{"formula": "BaCaRh2Ge2", "sg": "P4mm, no. 99", "xc": "LDA", "density of states within about 0.4 eV of the Fermi energy [states/eV per atom]": 0.541}
{"formula": "V6RhCo", "sg": "Pm-3, no. 200", "case": "v_Co[0] center, supercell size: 32 atoms", "xc": "HSE06", "density of states within about 0.4 eV of the Fermi energy [states/eV per atom]": 0.622}
{"formula": "Sr2CaPbSe4", "sg": "P2/m", "xc": "HLE17", "reciprocal of the direction-averaged inverse hole effective mass [m_e]": 0.780}
{"formula": "Pb7S2Se3Te2", "sg": "P-1, no. 2", "case": "Cl_Se center (site 1 of 2), substitution level 1/6", "xc": "HSE06", "substitution energy [eV]": -0.05}
{"formula": "PtNi2Ga (100)", "sg": "I-4m2, no. 119", "case": "t_film = 7.5 Å", "xc": "optB88-vdW", "density of states within about 0.2 eV of the Fermi energy [states/eV per atom]": 1.280}
{"formula": "BaO6Cl2", "sg": "Fdd2, no. 43", "xc": "HSE06", "unit-cell parameter a [Å]": 11.89, "unit-cell edge length b [Å]": 13.41, "cell parameter along the c axis [Å]": 7.824}
{"formula": "Ag3Cu (10-10)", "sg": "P63/mmc, no. 194", "case": "t_film = 9.7 Å", "xc": "SG4", "γ_surf [J m-2]": 1.12}
{"formula": "AgCu2Al4", "sg": "R-3m, no. 166", "case": "Zn_Al center (next to 12 Al), substitution level 1/16", "xc": "PET-OMat-S (machine-learned potential)", "substitution energy [eV]": 0.07}
{"formula": "YPdGe2", "sg": "Cmcm", "xc": "r2SCAN", "E_form [eV per atom]": -0.77}
{"formula": "Hf2ZrTiN4 (11-20)", "sg": "R-3m, no. 166", "case": "t_film = 6.3 Å", "xc": "HSE06", "remark": "doubtful", "density of states within about 0.2 eV of the Fermi energy [states/eV per atom]": 0.395}
{"formula": "Mg9Si5", "sg": "P63/m, no. 176", "xc": "BEEF-vdW", "E_form [eV per atom]": -0.09}
{"formula": "BaLaSb", "sg": "I4/mmm", "case": "Bi substituting for Sb, 1 in 10", "xc": "r²SCAN+SOC", "substitution energy [eV]": 0.45}
{"formula": "MoCo3Al2 (110)", "sg": "P4/mmm, no. 123", "case": "t_film = 5.8 Å", "xc": "r2SCAN", "density of states within about 0.2 eV of the Fermi energy [states/eV per atom]": 0.883}
{"formula": "NbAuAl", "sg": "I4mm", "case": "neutral Al vacancy, 27-atom cell", "xc": "r²SCAN+SOC", "density of states within about 0.4 eV of the Fermi energy [states/eV per atom]": 0.443}
{"formula": "Sr5Nb2V2O15", "sg": "P3m1, no. 156", "xc": "PBEsol", "remark": "doubtful: the cell and its end members may not have kept one structure", "energy of mixing ΔE_mix (reference states: Sr5Nb4O15 and Sr5V4O15, both in space group P-3m1) [meV/atom]": 7.296}
{"formula": "CaH2F4 (010)", "sg": "Fddd, no. 70", "case": "t_film = 5.0 Å", "xc": "r2SCAN", "γ_surf [J m-2]": 0.44}